First-principles data

Compound; Case; Theory; Remark; ¹⁷O QCC (C_Q) [MHz]
a-InGaZnO4 (cooling rate 270 K/ps); "O atom (bonded to 1 In and 2 Zn; 1.55 Å from the defect) at interstitial H (charge +1; as a hydroxyl; nearest metals Ga at 2.3 Å, Zn at 2.5 Å, Zn at 2.7 Å, In at 2.8 Å and In at 3.5 Å)"; LAK on r2SCAN geometries; "such values missed their lab check; a learned potential made the glass; includes a lasting rearrangement of the glass"; 2.61